DFT results

CaPd$_{2}$In in P6$_{3}$/mmc by r2SCAN → mean atoms-in-molecules (AIM) basin volume for Ca 13.6 Å^3, mean atoms-in-molecules (AIM) basin volume for Pd 23.6 Å^3, mean atoms-in-molecules (AIM) basin volume for In 22.0 Å^3